First-principles data

According to r²SCAN+rVV10, Cu2NNi2 in P4/mmm (+1.6% uniaxial strain along [110]) has a largest atomic spin magnetic moment of 0.536 μB.
At the PBE+U level, Ca3CrO6Y in R-3c shows a magnetization M of 0.0 μ_B/atom.